DFT-r2SCAN gives Ta3Ga2N (P4132) a real part of the dielectric constant at a wavelength of 633 nm of 5.5 and an ε_2 at 633 nm of 22.